Computed values

We ran r2SCAN+rVV10 on NiMnSe₂ (Pmc2₁, #26) and found that its energy of formation is -0.53 eV/atom.
We ran DFT-r2SCAN on Ba₁₂Ni₂Sn₅ (P6̄, #174) and found that its density is 5.04 g/cm³, its energy above competing phases is 73 meV/atom, its cohesive energy is 3.17 eV/atom and its states at Fermi level is 0.20 per eV per atom.